{"compound": "Na2TcPb", "space_group": "P4/nmm", "method": "DFT-r2SCAN", "density [g/cc]": 5.89, "formation energy with respect to competing phases [meV/atom]": 85, "cohesive energy [eV/atom]": 2.91, "N(E_F) [per eV per atom]": 0.58}
{"compound": "trigonal MgIBr", "space_group": "P3m1", "system": "(0001) face", "method": "r²SCAN+rVV10", "surface energy σ [J m-2]": 0.10}
{"compound": "tetragonal NaSbO3 (sodium antimonate)", "space_group": "I41", "method": "DFT-r2SCAN", "magnetization M [Bohr magnetons per atom]": 0.00}
{"compound": "tetragonal Fe2O(PO4)", "space_group": "I41/amd", "method": "r²SCAN+U", "largest altermagnetic band splitting [eV]": 0.66, "mean altermagnetic spin-splitting energy ⟨ΔE⟩ [eV]": 0.236, "energy gain of the most stable altermagnetic configuration over the lowest non-altermagnetic one [meV per magnetic atom]": 12.9}
{"compound": "rhombohedral Cu2FeGa3O7", "space_group": "R3m", "method": "r²SCAN+U+rVV10", "magnetization M [Bohr magnetons per atom]": 0.00}
{"compound": "κ-Fe3AlC", "system": "(111) face", "method": "DFT-PBEsol", "vacuum work function [eV]": 5.18}
{"compound": "TaV3Cr2B4", "space_group": "I4/m", "method": "DFT-r2SCAN", "bulk elastic modulus [GPa]": 265}
{"compound": "LiBa3RuNb4O15", "space_group": "Pmc21", "system": "double counting: following, bands: pbesol, kelvin: 600", "method": "PBEsol+DMFT at 600 K", "magnetic-ion character at the poorer band edge in DMFT, set to 0 if gapless or if a wide band determines the gap [%]": 0.00}
{"compound": "spinel MgSc2Se4", "space_group": "Fd-3m", "method": "DFT-r2SCAN", "mean atomic volume [Å³/atom]": 24.9}
{"compound": "orthorhombic Y12FeCo4Pb", "space_group": "Immm", "method": "DFT-r2SCAN", "density [g/cc]": 5.74, "formation energy with respect to competing phases [meV/atom]": 27, "cohesive energy [eV/atom]": 4.37, "N(E_F) [per eV per atom]": 0.50}
{"compound": "rhombohedral CrNiSi2", "space_group": "R3", "method": "DFT-r2SCAN", "formation energy from the elements [eV/atom]": -0.29}
{"compound": "B-tantalum(V) oxide", "system": "no spin", "method": "r²SCAN+rVV10", "bulk elastic modulus [GPa]": 142}
{"compound": "orthorhombic K2CoO3", "space_group": "Cmce", "method": "DFT-HSE06", "calculated direct gap E_g^dir [eV]": 3.12}
{"compound": "BaSi2", "space_group": "P21/m", "method": "LAK", "formation energy from the elements [eV/atom]": -0.29, "expt.": "BaSi2 (Pnma): formation enthalpy -36.6 kcal/mol (298 K)"}
{"compound": "rhombohedral Nb2Mn3Be", "space_group": "R-3m", "system": "(02-21) face, no spin", "method": "DFT-PBEsol", "vacuum work function [eV]": 4.54}
{"compound": "rhombohedral Zr2CI2", "space_group": "R-3m", "system": "(0001) face", "method": "r²SCAN+rVV10", "vacuum work function [eV]": 3.80}